Computed values

Q: What does ωB97X-D3(BJ) give for gaseous MoO2Cl2(OH2)⁻ (doublet, in loosely held pieces, anion of: aquadichlorodioxomolybdenum)?
A: The charge on the Mo atom from Hirshfeld population analysis (HPA) is 0.66 e, the q_Hirshfeld per Cl atom is -0.35 e, the spin population (Hirshfeld) of the molybdenum atom is 0.78 and the Hirshfeld ρ_s per Cl atom is 0.08.

Task: estimate the ωB97X-D3(BJ) result for gaseous Mo(PF3)4⁺ (doublet, cation of: tetrakis(trifluorophosphine)molybdenum).
Answer: charge on the Mo atom from Hirshfeld population analysis (HPA) 0.31 e, least positive Hirshfeld charge on one trifluorophosphine ligand 0.16 e, most positive Hirshfeld charge on one trifluorophosphine ligand 0.18 e, spin population (Hirshfeld) of the molybdenum atom 0.78, lowest Hirshfeld spin population on one trifluorophosphine ligand 0.02 and highest Hirshfeld spin population on one trifluorophosphine ligand 0.09